TlYSn2Cl8 in P-1, No. 2 by r2SCAN+rVV10 => electric field gradient Vzz at Tl -9.79 ×10²¹ V/m², Tl quadrupolar asymmetry parameter ηQ 0.57, electric field gradient Vzz at Y -3.34 ×10²¹ V/m², Y quadrupolar asymmetry parameter ηQ 0.37, electric field gradient Vzz at Sn -14.3 ×10²¹ V/m², Sn quadrupolar asymmetry parameter ηQ 0.18
Mg6InSn2 in Immm by r²SCAN => electric field gradient Vzz at In 6.15 ×10²¹ V/m², In quadrupolar asymmetry parameter ηQ 0.84, modulus of the indium nuclear quadrupole coupling e²Qq/h 115 MHz, highest ν_NQR(In) 18.0 MHz, electric field gradient Vzz at Sn -8.96 ×10²¹ V/m², Sn quadrupolar asymmetry parameter ηQ 0.92
Sr4Rh7P6 in Im-3m by r²SCAN => electric field gradient Vzz at Sr 8.69 ×10²¹ V/m², Sr quadrupolar asymmetry parameter ηQ 0.00, modulus of the strontium nuclear quadrupole coupling e²Qq/h 64.1 MHz, highest ν_NQR(Sr) 10.7 MHz, electric field gradient Vzz at P 1.97 ×10²¹ V/m², P quadrupolar asymmetry parameter ηQ 0.04
Zr2CuAs3 in P-4m2, No. 115 by r²SCAN => electric field gradient Vzz at Zr 4.50 ×10²¹ V/m², Zr quadrupolar asymmetry parameter ηQ 0.51, modulus of the zirconium nuclear quadrupole coupling e²Qq/h 19.2 MHz, highest ν_NQR(Zr) 5.49 MHz, electric field gradient Vzz at Cu 5.52 ×10²¹ V/m², Cu quadrupolar asymmetry parameter ηQ 0.00